r2SCAN on HSE06 geometries predicts that Ag on Zn's site next to interstitial Li in wurtzite ZnO (P63mc) (charge +1, spin 1/2, about Cs symmetry, nucleus: Zn with 4 O at 1.94 to 2.03 Å, 2.79 Å from the atom with the most spin) has a quadrupole coupling eQVzz/h of ⁶⁷Zn of 11.3 MHz and a net spin on the atom (in its Voronoi cell) of 0.012 electrons.